DFT results

* Ag4InGa (space group C2/m), SL with (m, n) = (2, 2): r²SCAN calculated bandgap 0.0 eV
* MgAl2Se2S2 (space group C2), SL with (m, n) = (1, 1): TPSS average volume per atom 24 Å³ per atom